RbReCl<sub>6</sub> (space group R-3, No. 148) | PET-OMat-S (machine-learned potential) (remark: without LO-TO splitting) | highest zone-center phonon 361 cm-1
Ni<sub>2</sub>CuGa (space group P4/mmm, No. 123), strained +2.25% in shear between [110] and [001] | PET-OMat-S (machine-learned potential) | lowest optical phonon at the zone centre (negative if imaginary) 149.7 cm⁻¹